{"compound": "Cu2AuGa", "space_group": "Pmmn", "method": "DFT (r2SCAN)", "quadrupole coupling size (Ga) [MHz]": 9.95, "highest NQR line (Ga) [MHz]": 5.66}
{"compound": "LiTlHfCl6", "space_group": "P-31c", "method": "r2SCAN+rVV10", "quadrupole coupling size (Cl) [MHz]": 12.4, "highest NQR line (Cl) [MHz]": 6.30}
{"compound": "Rb2CuPS4", "space_group": "Fddd", "method": "r2SCAN+rVV10", "quadrupole coupling size (Cu) [MHz]": 3.26, "highest NQR line (Cu) [MHz]": 1.84, "field gradient Vzz (P) [×10²¹ V/m²]": 0.53, "field gradient's asymmetry (P)": 0.07, "field gradient Vzz (S) [×10²¹ V/m²]": 17.8, "field gradient's asymmetry (S)": 0.28}
{"compound": "MgMnHfS4", "space_group": "Imma", "method": "DFT (r2SCAN)", "quadrupole coupling size (Mn) [MHz]": 25.0, "highest NQR line (Mn) [MHz]": 7.48, "field gradient Vzz (Hf) [×10²¹ V/m²]": -10.1, "field gradient's asymmetry (Hf)": 0.09, "quadrupole coupling size (Hf) [MHz]": 826, "highest NQR line (Hf) [MHz]": 177}
{"compound": "C12H18BrN4O3Re", "space_group": "P-1", "method": "r2SCAN+rVV10", "quadrupole coupling size (Br) [MHz]": 36.4, "highest NQR line (Br) [MHz]": 19.7}
{"compound": "MgTi2O2(PO4)2", "space_group": "P2_1/c", "method": "DFT (r2SCAN)", "quadrupole coupling size (Ti) [MHz]": 30.8, "highest NQR line (Ti) [MHz]": 6.42, "field gradient Vzz (P) [×10²¹ V/m²]": 0.58, "field gradient's asymmetry (P)": 0.74}
{"compound": "ScPdGa", "space_group": "Pnma", "method": "DFT (r2SCAN)", "quadrupole coupling size (Ga) [MHz]": 46.1, "highest NQR line (Ga) [MHz]": 23.1}
{"compound": "Cu2PdGe", "space_group": "Fmmm", "method": "DFT (r2SCAN)", "quadrupole coupling size (Ge) [MHz]": 14.0, "highest NQR line (Ge) [MHz]": 2.20}